Computed values

compound & system & theory & remark & result \\
\hline
reaction AlH(CH3)2* → AlH(CH3)* + CH3* on Al-terminated θ-CuAl2(001) precovered with 2.2 Me-amd per nm² & 1.83 nm² cell, Me-amd: N,N'-dimethylacetamidinate & optB88-vdW//rev-vdW-DF2 & this method puts whole depositions too far uphill; the layer has a lower arrangement that the search missed & energy of reaction with all species adsorbed separately 0.09 eV \\
Ru/Si-terminated CsCl-type RuSi(110) precovered with 13.4 O per nm², with Si2H6 adsorbed & lateral cell area: 0.97 nm² & rev-vdW-DF2 & this method missed its lab check on clean surfaces; the surface itself rearranges; it may split as it lands; the layer has a lower arrangement that the search missed; may include a further rebuilding of the surface & binding energy to the surface (negative if bound) -0.39 eV \\
Ru(0001) surface carrying 7.9 adsorbed iodine atoms per nm², with no termination before adsorption & reaction 1/2 I2(g) → I(surface), A = 0.76 nm² per surface cell & r²SCAN+rVV10 & this method missed its lab check & coverage-averaged reaction energy, 0 → this coverage -1.86 eV; average reaction energy from 5.3 per nm² to this coverage 0.03 eV \\
inward O diffusion at stepped Ir(211) & O coverage 15.1 nm⁻² (11 per cell), least strongly bound atom, lowest-energy subsurface site at depth ≤ 2.15 Å → lowest-energy site at depth 2.15–4.3 Å, others stay on the surface & r²SCAN+rVV10 on rescaled rev-vdW-DF2 geometries & not checked against measurements & overall activation barrier Ea (not ZPE-corrected) 4.09 eV \\
protolytic elimination of HF from In(OH)2F + H2O to form In(OH)3 in the gas phase & - & ωB97X-D3(BJ) & - & R_In–F (reacting bond in reactant 1) 1.95 angstrom; In–F Mayer bond order in the first reactant (reacting bond) 0.83; In partial charge in the first reactant (Hirshfeld scheme) 0.88 e; R_H–O (reacting bond in reactant 2) 0.96 angstrom; Mayer bond order of the second reactant's reacting hydrogen–oxygen bond 1.00 \\
shorted MFM stack of RuAl(110)/o-Hf0.5Zr0.5O2(001) (Pca21)/RuAl(110) & 8 cation planes thick, ordered alloy, CsCl-type RuAl strained to fit the film, abrupt single-domain model, polarization counted from cubic fluorite, with 1/2 O removed and 1/2 F added for each outermost cation at its top interface, at the bottom electrode & RPBE on r²SCAN+rVV10 geometries & the same calculation in r2SCAN+rVV10 missed its lab check; includes any change in the interface's bonding & electron barrier change ΔΦn upon polarization switching (away from the electrode minus toward it) -0.03 eV \\
hydroxylated (-111) face of monoclinic-phase HfO2 bearing 2.3 terminal and 2.3 bridging OH groups per square nanometer & O atom (in Cl3HMoO; bonded to H and Mo, and to Hf of the surface) of the adsorbed product of the step O-MoCl4* + H2O → O-MoCl3(OH)* + HCl (earlier: MoCl5 binds at O-H and loses Cl as HCl), 0.76 nm⁻² coverage & PBEsol ΔSCF on r²SCAN+rVV10 geometries & not checked against measurements; the product may have lower forms & O 1s BE shift from O with 2 bonded H neighbors in H2O vapor -3.03 eV \\
amorphous indium zinc oxide with an atomic In:Zn ratio of 1:2 & Zn atom (bonded to 4 O; 2.46 Å from the defect) at interstitial H (charge +1; as a hydroxyl; nearest metals Zn at 2.5 Å, Zn at 2.5 Å, Zn at 2.7 Å, Zn at 2.7 Å and In at 2.8 Å) & r²SCAN & not checked against measurements; a learned potential made the glass; without the cell's charged background, about 0.2 eV higher per unit of positive charge; with the core hole its sign may differ & initial-state Zn 1s core-level binding energy shift relative to the Zn average in the defect-free film 0.28 eV; initial-state contribution to the Zn 1s binding energy shift, referenced to the same atom with no defect present 0.24 eV \\
amorphous In-Ga oxide (In:Ga = 1:5) & O atom (bonded to 1 In and 2 Ga; 3.20 Å from the defect) at interstitial H (charge +1; as a hydroxyl; nearest metals Ga at 2.4 Å, Ga at 2.5 Å, Ga at 2.6 Å, In at 2.8 Å and Ga at 2.8 Å) & r²SCAN & not checked against measurements; a learned potential made the glass; without the cell's charged background, about 0.2 eV higher per unit of positive charge; with the core hole its sign may differ & initial-state O 1s core-level binding energy shift relative to the O average in the defect-free film 0.21 eV; initial-state contribution to the O 1s binding energy shift, referenced to the same atom with no defect present 0.26 eV \\
polar orthorhombic Hf0.5Zr0.5O2 (space group Pca2_1) with 3.12% of the cations replaced by La and 1.56% of the anions replaced by H & zero stress, single Zr16Hf15LaO63H SQS cell, homogeneous polarization switching with polar and spacer layers interchanged & r²SCAN & not checked against measurements; another path to the same state is lower & energy barrier to polarisation reversal, ΔEb 67.5 meV per formula unit \\
[Cu(iPr-amd)]2/N2O thermal ALD of Cu on Cu(111) & doses: 10 Pa for 2 s then 100 Pa for 10 s, with 5 s purges, iPr-amd: N,N'-diisopropylacetamidinate & a mean-field microkinetic model on optB88-vdW//rev-vdW-DF2 (worse than guessing on published processes) & this model missed its lab check; the precursor already loosens a ligand as it lands; the model has no sink for the precursor's carbon, so any that stays limits growth; saturation is unsure, as dense layers rebuild the surface; no growth of Cu, with solid C favoured; that may be false, as this functional puts deposition too far uphill & net Cu deposition per ALD cycle at 100 °C 0.012 atoms/nm² \\
gas-phase reaction (MeCp)PtMe3 + CH3SH → Pt(CH3S)(CH3)3 + MeCpH & MeCpH: 1-methylcyclopentadiene & r²SCAN-D4//ωB97X-D3(BJ) & the same calculation in ωB97M-V missed its lab check on activation energies; the saddle lies below the separated products; part of the path wasn't followed, so the barrier may be higher & ΔH‡ (298 K, singlet path, vs. separated reactants) 8.3 kJ mol⁻¹ \\